Within r2SCAN, tetragonal Rh3Sn (I4/mmm) (ε_biax = -2% in the (100) plane) is found to have a lowest q = 0 optical phonon frequency ν_opt (minus sign if imaginary) of 140.2 1/cm.
orthorhombic MgBe3Se3Te (Pmm2) was studied in HSE06, where its calculated band gap Eg equals 2.9 eV.
Within vdW-DF-cx, hexagonal NbRuIr (P63/mmc) is found to have an electronic DOS in a window of about ±0.2 eV centered on the Fermi energy of 0.630 states/eV per atom.
SiGe5P8 (Cc) was studied in PBEsol (remark: doubtful: the gap is so narrow that the bands may be crossed or inverted), where its calculated band gap Eg equals 0.1 eV.